Simulation summary

At the r²SCAN+rVV10 level, Pb1 S2 Sn1 [P3̄m1] shows a volume of 25.6 Å³/atom.
According to PET-OMat-S (machine-learned potential), Ni10 Sb1 Sn1 [C2/m] has a volume of 12.2 Å³/atom.